First-principles data

Crystal & Space group & Method & Magnetization M [μ_B/atom] \\
\hline
Ir6MnMo & P4/mmm, tetragonal & DFT-r2SCAN & 0.45 \\
CaCu3(P2O7)2 & P21/c & r2SCAN+U & 0.05 \\
SrCo4Al8 & I4/mmm & DFT-r2SCAN & 0.34 \\
Ca8GaGe2 & C2/m & DFT-r2SCAN & 0.06 \\
Na3IrO4 & Cmmm & DFT-r2SCAN & 0.00 \\
C2Mg3Y9 & P-3m1, trigonal & DFT-r2SCAN & 0.13 \\
Cd11Np & Pm-3m, cubic & DFT-r2SCAN & 0.00 \\
CrKP2S3Se4 & C2, monoclinic & r2SCAN+rVV10 & 0.00 \\
CuF6FeMg & P42nm, tetragonal & r2SCAN+U & 0.00 \\
NbV6Ru5 & Cmmm & DFT-r2SCAN & 0.16 \\
Co4Pt & Imma, orthorhombic & DFT-r2SCAN & 1.60 \\
Ca3InO & P63/mmc, hexagonal & DFT-r2SCAN & 0.16 \\
KAgPuS3 & P21/m & r2SCAN+rVV10 & 0.00 \\
F6LiScV & P42nm, tetragonal & r2SCAN+U & 0.33 \\
Fe2Ni5Pd2 & C2/m & DFT-r2SCAN & 1.16 \\
CuO8W2Zn & P1, triclinic & r2SCAN+U & 0.00 \\